antimony–xenon neutral-atom pair in isolation, lowest electronic state found, positive when Xe carries the partial positive charge / scalar-relativistic r2SCAN / dipole moment (0.8 Å apart): -0.82 D / dipole moment (0.9 Å apart): 0.69 D / dipole moment (1 Å apart): 1.48 D / dipole moment (1.1 Å apart): 2.29 D / dipole moment (1.2 Å apart): 2.86 D / dipole moment (1.3 Å apart): 3.22 D
CH3NH2 adsorbed on Ni-terminated δ-Ni2Si(100) (axes b < a < c) / rev-vdW-DF2 (remark: this method missed its lab check on binding energies) / harmonic free energy of adsorption at 10 Pa (200 °C): -0.19 eV / harmonic free energy of adsorption at 10 Pa (300 °C): 0.05 eV / harmonic free energy of adsorption at 10 Pa (400 °C): 0.29 eV
manganese–copper neutral-atom pair in isolation, lowest-lying state found, central collision (b = 0), energy in the centre-of-mass frame / scalar-relativistic MP2 (remark: not checked against measurements) / distance of closest approach (at 1 eV): 1.822 Å / distance of closest approach (at 3 eV): 1.682 Å / distance of closest approach (at 10 eV): 1.452 Å / distance of closest approach (at 30 eV): 1.203 Å / distance of closest approach (at 300 eV): 0.724 Å / distance of closest approach (at 3000 eV): 0.3698 Å
Al_N substitution in the TiN(111)/amorphous HfO2/TiN(111) sandwich containing 5.2 extra O per nm², in the interfacial atomic layer of the electrode at interface 1, 6 Ti nearest neighbours, areal density 8.6×10¹³ cm⁻² / DFT-HSE06 (remark: one site in one model; the defect moves or rebonds away from this site; run without spin) / Bader charge of the Al atom: 0.88 e
a-InGaZnO (In:Ga:Zn = 2:1:2), Zn atom (bonded to 4 O; 3.91 Å from the defect) at an O vacancy (charge 0; the missing O was bonded to 1 In and 3 Zn; nearest metals Zn at 1.5 Å, Zn at 1.6 Å, In at 2.0 Å, Zn at 3.1 Å and Ga at 3.6 Å) / LAK on r2SCAN geometries (remark: such values missed their lab check; a learned potential made the glass) / quadrupole coupling C_Q of ⁶⁷Zn: 19.6 MHz
argon–selenium neutral-atom pair in isolation, lowest-lying state found, central collision (b = 0), energy in the centre-of-mass frame / scalar-relativistic r2SCAN (remark: not checked against measurements) / distance of closest approach (at 1 eV): 2.403 Å / distance of closest approach (at 3 eV): 1.894 Å / distance of closest approach (at 10 eV): 1.578 Å / distance of closest approach (at 30 eV): 1.317 Å / distance of closest approach (at 100 eV): 1.034 Å / distance of closest approach (at 300 eV): 0.765 Å
Sn-doped t-Hf0.5Zr0.5O2 (P42/nmc, 37.5% Sn on cation sites), stress-free, Sn12Hf10Zr10O64 SQS supercell, one configuration / HSE06 on r2SCAN+rVV10 geometries (remark: the same calculation in r2SCAN+rVV10 missed its lab check; the monoclinic phase is strongly distorted) / energy relative to the monoclinic phase: 76.5 meV per formula unit
the bcc Mo(110) / D513 Pd2Al3(11-20) junction, listed from the bottom up, matched at 11:2 surface cells, strained by up to 0.6%, each crystal's close-packed rows turned from the last one's by 8° / LAK + Landauer transport (remark: the same calculation in r2SCAN missed its lab check on sharp joins of pure metals; an idealized interface) / specific resistance: 2.44 fΩ m² / mean electron reflection probability (incident from the lower Mo): 76.8 % / mean electron reflection probability (incident from the upper Pd2Al3): 50.5 % / Landauer conductance per area: 0.2607 ×10¹⁵ S/m²
bare Cu(111) surface, reaction RuCp2 → C10H9Ru* + H* (by C-H scission; RuCp2 = bis(cyclopentadienyl)ruthenium) at a full inhibitor layer of pyridine (bound by pyridine → C5H4N* + ½ H2; 4.7 per nm²), less one molecule per cell,, surface cell area 1.48 nm² / optB88-vdW//r2SCAN+rVV10 (remark: not checked against measurements) / transition-state energy (relative to the separated reactants): 1.28 eV / activation barrier (from the adsorbed state): 2.09 eV / shift of the transition-state energy by the inhibitor (inhibited less uninhibited surface, each at its best site): 0.88 eV / reaction energy (from the separated reactants to the adsorbed products): 0.55 eV
sulfur–scandium neutral-atom pair in isolation, lowest state found, referenced to the free atoms / scalar-relativistic CCSD(T) (remark: not checked against measurements) / interaction energy (2 Å apart): -4.247 eV
the reaction HCN* → CH* + N* on Si-terminated TiSi(210) (axes b < c < a) / optB88-vdW//rev-vdW-DF2 (remark: the same calculation in rev-vdW-DF2 missed its lab check) / activation barrier from the adsorbed reactant: 0.87 eV / energy of the transition state relative to the gas-phase reactant: -0.85 eV
the gas-phase dissociative ionization e⁻ + WF2Cl4 → WF2Cl3⁺ + Cl + 2 e⁻ / PBE0-D3(BJ)//ωB97X-D3(BJ) (remark: not checked against measurements) / thermochemical threshold energy at 0 K: 11.06 eV
Ru(acac)3 adsorbed on Mo(110), with half a layer of O in threefold hollows (2×1), intact molecule, surface coverage 0.55 nm^-2 / vdW-DF2 (remark: partly dissociated, with a bond stretched by over 18%) / shortest bond from adsorbate Ru to surface O: 2.17 Å
α-cristobalite SiO2(101) with a surface F concentration of 4.9 × 10¹⁴ atoms/cm², etch step (*O)SiF3 + H(g) → *OH + SiF3(g) (H• breaking the last Si-O back bond, from the O side; once the site has reacted with 2 HF), cell area 1.63 nm² / RPBE//r2SCAN+rVV10 (remark: not checked against measurements; a better way to the gas may need less) / desorption energy of the gaseous product: -0.09 eV
aluminum-doped ZrO2 in the polar Pca2_1 phase, Al on 18.8% of cation sites with compensating V_O on 4.69% of O sites, stress-free, Zr26Al6O61 SQS supercell, one configuration / DFT (LDA) (remark: not checked against measurements; the polar phase is strongly distorted) / lattice constant a: 5.137 Å / lattice constant b: 4.973 Å / lattice constant c: 5.002 Å
gaseous Me2SO2, name: dimethyl sulfone / ωB97X-D3(BJ) / C-H bond length: 1.089 Å / S-C bond length: 1.772 Å / S-O bond length: 1.438 Å
gas-phase dissociative ionization e⁻ + GaH2(SMe) → GaH2⁺ + SMe + 2 e⁻ / CCSD(T)//ωB97X-D3(BJ) (remark: not checked against measurements) / thermochemical threshold energy at 0 K: 10.58 eV
GaClF2···SiH2ClF product complex formed by gas-phase ligand exchange between GaF3 and SiH2Cl2, 2S+1 = 1 / PBE0-D3(BJ)//ωB97X-D3(BJ) (remark: not checked against measurements) / enthalpy at 298 K relative to the separated reactants: -122.3 kJ/mol
β-Si3N4, complex of an oxygen-on-nitrogen substitution and a phosphorus-on-silicon substitution (ON–PSi), charge +1, spin 1/2, on the N site with 3 Si at a mean 1.73 Å, about Cs symmetry, nucleus: N with 1 P at 1.65 Å and 2 Si at 1.78 Å, 1.65 Å from the atom with the most spin / PBEsol on HSE06 geometries (remark: this charge is never the stable one) / isotropic ¹⁴N hyperfine coupling a: 6.08 MHz / axial ¹⁴N hyperfine coupling b (A∥ = a + 2b): 7.36 MHz / quadrupole coupling eQVzz/h of ¹⁴N: -2.17 MHz / net spin on the atom (in its Voronoi cell): 0.132 electrons
the gas-phase reaction SeEtCl → SeCl + Et / CCSD(T)//PBE0-D3(BJ) / bond dissociation enthalpy at 298 K: 259.3 kJ/mol
H at an interstitial site in amorphous In-Zn oxide (In:Zn = 1:1 at. ratio), mean over 8 sites with 3 In around the hydroxyl's O / DFT-HSE06 (remark: a learned potential made the glass; not checked against measurements) / lowest single-hop barrier (charge +1, the proton moves to another O): 0.81 eV
ZnInGaO4 (No. 160), nitrogen-on-oxygen substitution (NO), substitutional site 3a, coordination number 3 with Ga ligands, mean bond length at the site 1.91 Å / r2SCAN with HSE06 band edges (remark: not converged with the cell's size; the host's gap may be too narrow; the carriers probably lie mostly on the host's atoms; this method missed its lab check) / transition level above valence band (+1/0): 0.51 eV / transition level below conduction band (+1/0): 2.52 eV
YCl2⁻ formation by gas-phase elimination of atomic H from YHCl2⁻ / ωB97M-V//ωB97X-D3(BJ) (remark: not checked against measurements) / dissociation energy at 0 K: 2.68 eV
4H-SiC (P63mc), interstitial N next to interstitial O, 4H polytype, charge +1, Cs symmetry, local vibrational mode: the 3rd highest of 5 found about its light atoms, shared by the defect's N and O / HSE06 at r2SCAN's lattice / harmonic wavenumber: 1054 cm-1
the reaction SiH2Cl2* → SiH2Cl* + Cl* on Si-terminated NbSi2(10-12) precovered with 5.2 I per nm², 1.53 nm² cell / r2SCAN+rVV10//rev-vdW-DF2 (remark: the same calculation in rev-vdW-DF2 missed its lab check on clean surfaces' barriers; the surface itself rearranges) / activation barrier from the adsorbed reactant: 1.25 eV / reverse activation barrier from the separately adsorbed products: 1.84 eV / energy of the transition state relative to the gas-phase reactant: 0.73 eV
YF3(010), reaction Y* + 3 F* + 3 Sn(acac)2(g) → Y vacancy + Y(acac)3(g) + 3 SnF(acac)(g) at a top Y atom (originally bonded to 8 F), 1.66 nm² cell / ωB97M-V//r2SCAN+rVV10 (remark: r2SCAN+rVV10 missed its lab check on which materials etch) / overall reaction energy per atom removed: 4.59 eV
SiCl3I adsorbate on TaSi2(10-12), Si-terminated / rev-vdW-DF2 (remark: this method missed its lab check) / adsorption energy (negative if bound): -0.49 eV / formation energy (against HCl(g), SiH4(g), HI(g) and H2(g)): -3.49 eV
gas-phase reaction YCp3 + HF → YCp2F + CpH / r2SCAN-D4//PBE0-D3(BJ) (remark: not checked against measurements) / reaction enthalpy at 298 K: -46.0 kJ/mol
NH3* + Cl* → NH2* + HCl* step on the (110) surface of CoAl with mixed Al/Co termination / RPBE//rev-vdW-DF2 (remark: not checked against measurements) / reaction energy (each species adsorbed separately): 1.41 eV
R-stacked bilayer of trigonal prismatic MoS2 with the top-layer anions directly above the bottom-layer metal atoms, out-of-plane pressure of 0.5 GPa, stacking labeled bottom to top, anions in uppercase / rev-vdW-DF2 (remark: not checked against measurements; sensitive to the choice of valence shells) / interlayer spacing between the facing atomic planes: 2.959 Å
wurtzite Al0.75Sc0.25N with 8.33% Ga on the cation sublattice, (0001) growth plane, 0% biaxial strain, one quasi-random Al32Sc12Ga4N48 simulation cell, free of domain walls / DFT-r2SCAN (remark: the same calculation in r2SCAN+rVV10 missed its lab check) / piezoelectric constant d33,f of a clamped film (along its normal): 7.97 pm/V
gas-phase reaction Ta(iPr)F4 → TaHF4 + propene / transition-state theory on CCSD(T)//PBE0-D3(BJ) (remark: not checked against measurements) / log10 of the high-pressure rate constant in s⁻¹ (200 °C): -3.2 / log10 of the high-pressure rate constant in s⁻¹ (300 °C): -0.5 / log10 of the high-pressure rate constant in s⁻¹ (400 °C): 1.5